Computed values

bare monoclinic-phase ZrO2 (-111) substrate, surface Zr atom (bonded to 6 O, and to Cl of the adsorbate; 1.3 Å below the adsorbate-free surface's top heavy atom) beside the adsorbed product of the step MoO2Cl2 → MoO2Cl* + Cl*, coverage 0.75 × 10¹⁴ cm⁻² by r2SCAN on r2SCAN+rVV10 geometries (remark: the product may have lower forms) => ground-state partial charge on Zr from Bader analysis 2.62 e, QTAIM charge of Zr in the presence of the core hole, including the hole's charge 2.65 e